Crystal; Symmetry; System; Functional; Remark; Density of states within about 0.2 eV of the Fermi level [states/eV per atom]
ordered ZrSSe0.5Te0.5; Pm; -; DFT-LDA; doubtful; 0.145
PtNiAl2; I4/mmm; -; GGA-PBEsol; -; 0.413
Janus PtSSe; P3m1; -; PBE+D3(BJ); doubtful; 0.159
ordered Hf0.5Zr0.5SeTe; P2/m; nanosheet, 4 monolayers; rev-vdW-DF2; -; 0.190